hexagonal gallium(III) nitride, vacancy-H pair (V_Ga–H_i), charge -2, Cs symmetry, local vibrational mode: the 3rd highest of 4, a bend or wag of H across its bond to N by PBEsol at r²SCAN's lattice => wave number within the harmonic approximation 998 cm^-1
alpha-quartz silicon dioxide (No. 154), Mg-N pair (Mg_Si–N_O), charge +1, C1 symmetry, local vibrational mode: the only one, mainly a stretch of O-N by HSE06 at r²SCAN's lattice (remark: its lab check passed, but had no case like this) => wave number within the harmonic approximation 1569 cm^-1
corundum (aluminium oxide), C-C pair (C_Al–C_O), charge -1, C1 symmetry, local vibrational mode: the 2nd highest of 3 by HSE06 at r²SCAN's lattice (remark: its lab check passed, but had no case like this) => wave number within the harmonic approximation 990 cm^-1
hydroxylated m-HfO2(001) with 7.6 bridging OH/nm², gain peak (mostly the antisymmetric C-H stretch of CH3 bonded to Si) in the infrared difference spectrum (after less before, reacting groups only, field normal to the surface, 20 cm-1 line width) of the step O-H* + SiMe3(NMe2) → O-SiMe3* + HNMe2, 1.1 nm² cell by r²SCAN+rVV10 (remark: such values missed their lab check in r2SCAN+rVV10; the product may have lower forms) => wave number (harmonic) 3087 cm^-1
otherwise H-terminated Si(001)-2×1, band of the antisymmetric Si-H stretch of SiH3 bonded to Ge (2 modes per cell) at the reacting site after the step SiH4(g) → SiH3* + H* (at the two atoms of one dimer (bare Si and bare Ge)), 2.4 nm² cell by PBEsol (remark: the product may have lower forms) => harmonic vibrational frequency (intensity-weighted average) 2152 cm^-1
beta-gallia (No. 12), H in an interstitial position, charge +1, Cs symmetry, local vibrational mode: the 3rd highest of 3, a bend or wag of H across its bond to O by PBEsol at r²SCAN's lattice => wave number within the harmonic approximation 1394 cm^-1
gaseous HCO, name: formyl radical by ωB97X-D3(BJ) => harmonic normal-mode frequency no. 1 of 3 counted from the lowest 1112 cm^-1, harmonic normal-mode frequency no. 2 of 3 counted from the lowest 1970 cm^-1, harmonic normal-mode frequency no. 3 of 3 counted from the lowest 2712 cm^-1
Ge(100)-(2×1), with one OH and one H on each dimer, and every OH on the same side of the row, band of the bend of OH bonded to Ge (the higher in wavenumber of 2 such; 2 modes per cell) at the reacting site after the step O-H* + SiMe3(NMe2) → O-SiMe3* + HNMe2, 1.3 nm² cell by PBEsol (remark: the product may have lower forms) => harmonic vibrational frequency (intensity-weighted average) 1034 cm^-1
zinc-blende Si0.5Ge0.5, P-H pair (P_Si–H_i), an ordered alloy, charge 0, C3v symmetry, local vibrational mode: the 2nd highest of 2, a bend or wag of H across its bond to P, 2-fold degenerate by r²SCAN (remark: may depend on the cell's size and k-points) => wave number within the harmonic approximation 897 cm^-1, ω_harm (reduced displacement set for functional comparison) 899 cm^-1, harmonic frequency with the defect's H replaced by D 642 cm^-1
B4 zinc(II) oxide, Ag-H pair (Ag_Zn–H_i), charge 0, Cs symmetry, local vibrational mode: the 3rd highest of 4, a bend or wag of H across its bond to O by RPBE at r²SCAN's lattice => wave number within the harmonic approximation 703 cm^-1
InGaZnO4 (P2/m), N on O's site next to N on O's site, Ga and Zn ordered in rows, charge +1, Ci but nearly C2h symmetry, local vibrational mode: the 2nd highest of 3 found about its light atoms by HSE06 at r²SCAN's lattice (remark: its lab check passed, but had no case like this; the defect has a further local mode, which wasn't calculated) => wave number within the harmonic approximation 780 cm^-1
zinc-blende GaAs (F-43m), Si on As's site next to interstitial H, charge 0, nearly C3v symmetry, local vibrational mode: the 3rd highest of 6, mainly a stretch of Ga-Si by PBEsol at r²SCAN's lattice => harmonic vibrational frequency (64-site supercell, single k-point) 445 cm^-1
NH2/NH-terminated β-Si3N4(0001) (6.0 NH2 nm⁻², 6.0 NH nm⁻²), gain peak (mostly the bend of NH bonded to two Si; the 2nd highest in wavenumber of 3 such) in the infrared difference spectrum (after less before, reacting groups only, field normal to the surface, 20 cm-1 line width) of the step N-H* + SiH2I2 → N-SiH2I* + HI, 1.5 nm² cell by r²SCAN+rVV10 (remark: such values missed their lab check in r2SCAN+rVV10; the product may have lower forms) => wave number (harmonic) 1205 cm^-1
gaseous SO2Cl, name: chlorodioxosulfur by ωB97X-D3(BJ) => harmonic normal-mode frequency no. 1 of 6 counted from the lowest 283 cm^-1, harmonic normal-mode frequency no. 2 of 6 counted from the lowest 323 cm^-1, harmonic normal-mode frequency no. 3 of 6 counted from the lowest 490 cm^-1, harmonic normal-mode frequency no. 4 of 6 counted from the lowest 524 cm^-1, harmonic normal-mode frequency no. 5 of 6 counted from the lowest 1163 cm^-1, harmonic normal-mode frequency no. 6 of 6 counted from the lowest 1379 cm^-1
AlN(0001), with NH2 on three in four of the top Al atoms and NH3 on the rest, band of the wag of NH2 bonded to Al (mixed with the rock of NH2 bonded to Al; the 2nd highest in wavenumber of 3 such; 2 modes per cell), 1.0 nm² cell by r²SCAN+rVV10 (remark: the slab has an unscreened polarization field) => harmonic vibrational frequency (intensity-weighted average) 706 cm^-1
W(110), with half a layer of O in threefold hollows (2×1), band of the antisymmetric W-O stretch of O bonded to three W (the lower in wavenumber of 2 such; 8 modes per cell), 1.1 nm² cell by r²SCAN+rVV10 (remark: such values missed their lab check in r2SCAN+rVV10) => harmonic vibrational frequency (intensity-weighted average) 384 cm^-1
gaseous BaCl2⁻, doublet, anion of: barium dichloride by ωB97X-D3(BJ) => harmonic normal-mode frequency no. 1 of 3 counted from the lowest 51 cm^-1, harmonic normal-mode frequency no. 2 of 3 counted from the lowest 241 cm^-1, harmonic normal-mode frequency no. 3 of 3 counted from the lowest 242 cm^-1
clean Si0.25Ge0.75(001)-2×1, band of the Si-Si stretch of SiH2 bonded to two Si (mixed with the Si-Si stretch of SiH3 bonded to Si; motion of the slab's own bonds; one mode per cell) at the reacting site after the step Si2H6(g) → Si2H5* + H* (at the two atoms of one dimer (bare Si and bare Si)), 2.5 nm² cell by rev-vdW-DF2 (remark: the product may have lower forms) => wave number (harmonic) 453 cm^-1
fluorinated rutile SnO2(110), with 4.7 terminal F and 4.7 bridging F per nm², band of the Sn-F stretch of F bonded to Sn (6 modes per cell), 1.3 nm² cell by PBEsol (remark: such values missed their lab check in r2SCAN+rVV10) => harmonic vibrational frequency (intensity-weighted average) 633 cm^-1
gaseous [(LiCl)2]⁺, doublet, cation of: lithium chloride dimer by ωB97X-D3(BJ) => harmonic normal-mode frequency no. 1 of 6 counted from the lowest 52 cm^-1, harmonic normal-mode frequency no. 2 of 6 counted from the lowest 264 cm^-1, harmonic normal-mode frequency no. 3 of 6 counted from the lowest 267 cm^-1, harmonic normal-mode frequency no. 4 of 6 counted from the lowest 268 cm^-1, harmonic normal-mode frequency no. 5 of 6 counted from the lowest 409 cm^-1, harmonic normal-mode frequency no. 6 of 6 counted from the lowest 426 cm^-1
sphalerite-type cadmium(II) telluride, H in an interstitial position, charge +1, C3v symmetry, local vibrational mode: the highest of 2, mainly a stretch of Te-H by PBEsol at r²SCAN's lattice => harmonic vibrational frequency (64-site supercell, single k-point) 1900 cm^-1
gaseous Ta(NH2)⁺, quartet, cation of: amidotantalum by ωB97X-D3(BJ) (remark: a ground state's spin is unsure) => harmonic normal-mode frequency no. 1 of 6 counted from the lowest 538 cm^-1, harmonic normal-mode frequency no. 2 of 6 counted from the lowest 636 cm^-1, harmonic normal-mode frequency no. 3 of 6 counted from the lowest 756 cm^-1, harmonic normal-mode frequency no. 4 of 6 counted from the lowest 1534 cm^-1, harmonic normal-mode frequency no. 5 of 6 counted from the lowest 3498 cm^-1, harmonic normal-mode frequency no. 6 of 6 counted from the lowest 3563 cm^-1
rhombohedral lanthanum aluminum oxide (No. 167), H in an interstitial position, charge +1, C1 symmetry, local vibrational mode: the 3rd highest of 3, a bend or wag of H across its bond to O by r²SCAN => wave number within the harmonic approximation 1022 cm^-1
2H-WSe2 (P63/mmc), N on Se's site next to interstitial H, 2H polytype, at the measured lattice, charge 0, C3v symmetry, local vibrational mode: the 2nd highest of 5, a bend or wag of H across its bond to N, 2-fold degenerate by RPBE => wave number within the harmonic approximation 878 cm^-1
gaseous OsOF2⁻, doublet, anion of: difluorooxoosmium by ωB97X-D3(BJ) => harmonic normal-mode frequency no. 1 of 6 counted from the lowest 94 cm^-1, harmonic normal-mode frequency no. 2 of 6 counted from the lowest 132 cm^-1, harmonic normal-mode frequency no. 3 of 6 counted from the lowest 287 cm^-1, harmonic normal-mode frequency no. 4 of 6 counted from the lowest 488 cm^-1, harmonic normal-mode frequency no. 5 of 6 counted from the lowest 590 cm^-1, harmonic normal-mode frequency no. 6 of 6 counted from the lowest 1025 cm^-1
gaseous MoHCl2⁻, quintet, anion of: dichlorohydridomolybdenum by ωB97X-D3(BJ) => harmonic normal-mode frequency no. 1 of 6 counted from the lowest 82 cm^-1, harmonic normal-mode frequency no. 2 of 6 counted from the lowest 165 cm^-1, harmonic normal-mode frequency no. 3 of 6 counted from the lowest 285 cm^-1, harmonic normal-mode frequency no. 4 of 6 counted from the lowest 295 cm^-1, harmonic normal-mode frequency no. 5 of 6 counted from the lowest 329 cm^-1, harmonic normal-mode frequency no. 6 of 6 counted from the lowest 1773 cm^-1
gaseous TiCl3⁺, singlet, cation of: titanium trichloride by ωB97X-D3(BJ) => harmonic normal-mode frequency no. 1 of 6 counted from the lowest 102 cm^-1, harmonic normal-mode frequency no. 2 of 6 counted from the lowest 134 cm^-1, harmonic normal-mode frequency no. 3 of 6 counted from the lowest 135 cm^-1, harmonic normal-mode frequency no. 4 of 6 counted from the lowest 488 cm^-1, harmonic normal-mode frequency no. 5 of 6 counted from the lowest 593 cm^-1, harmonic normal-mode frequency no. 6 of 6 counted from the lowest 593 cm^-1